Simulation summary

Task: estimate the DFT (PBE) result for the point defect Cu_Zn in Na2ZnGeO4 (space group C2/m) (1 in 4).
Answer: lattice constant a 10.85 Å, lattice constant b 2.998 Å, lattice constant c 5.387 Å, mean distance from the doped site to its 6 nearest neighbours 2.144 Å and change in volume per atom -0.184 %

Q: What does DFT (PBE) give for TaMoN2 (space group P3m1)?
A: The density of states within about 0.4 eV of the Fermi level is 0.331 states/eV per atom.

Task: estimate the PBE+D3(BJ) result for a sheet of WMoSe3Te (space group C2/m) (2 layers).
Answer: mean distance to the nearest neighbour 2.564 Å, height between the outermost atoms 10.13 Å and mean spacing of the layers 6.420 Å

Q: What does HSE06@PBE give for the (110) BaWO4 surface (space group I41/amd) (5.7 Å film)?
A: The ionization potential is 8.2 eV.

Task: estimate the DFT-LDA result for the (100) surface of Ni2GeSi (space group Pmn21) (3.4 Å film).
Answer: work function 4.7 eV

Q: What does rev-vdW-DF2 give for the (001) η-AuSn4 surface (space group Ccce) (13.3 Å film)?
A: The density of states within about 0.2 eV of the Fermi level is 0.577 states/eV per atom.

Q: What does SevenNet-l3i5 (machine-learned potential) give for the neutral point defect V_I in Sr2H3I (space group P-3m1) (24-atom cell, from the pure elements)?
A: The formation energy is 2.8 eV.

Q: What does hybrid DFT (HSE06) give for the (001) surface of W2MoSi6 (space group C222) (6.6 Å film)?
A: The work function is 4.4 eV.

Q: What does hybrid DFT (HSE06) give for the (0001) beta-Ge3N4 surface (7.7 Å film)?
A: The calculated band gap is 2.0 eV.

Task: estimate the DFT-LDA result for the point defect C_B in V5B2Si T2 phase (25% C).
Answer: density of states within about 0.4 eV of the Fermi level 0.410 states/eV per atom

Task: estimate the DFT (r2SCAN) result for a neutral C interstitial in PtCuAl4 (space group R-3m) (24-atom cell).
Answer: density of states within about 0.4 eV of the Fermi level 0.295 states/eV per atom

Q: What does DFT (PBEsol) give for the (001) Co5Ni surface (space group P2/m) (12.0 Å film)?
A: The calculated band gap is 0.0 eV.